DFT results

## Al2ZrO5 (No. 63)
DFT-PBEsol results
transverse speed of sound in a polycrystal: 4.317 km/s
elastic Debye temperature: 642.9 K

## Sc4AlSiNO8 (No. 14)
DFT (r2SCAN) results
transverse speed of sound in a polycrystal: 4.489 km/s
elastic Debye temperature: 662.1 K

## Co2NiAl2 (No. 160)
DFT-PBEsol results
transverse speed of sound in a polycrystal: 3.414 km/s
elastic Debye temperature: 505.8 K

## GaNbO4 (No. 65)
DFT-PBEsol results
transverse speed of sound in a polycrystal: 4.112 km/s
elastic Debye temperature: 616.3 K